TPSSh gives CaHg3F8 in Pm-3m (remark: doubtful: it includes the strain energy of another functional's geometry) a CaF2–HgF2 mixing energy (Fm-3m endmembers as reference) of -1.388 meV/atom.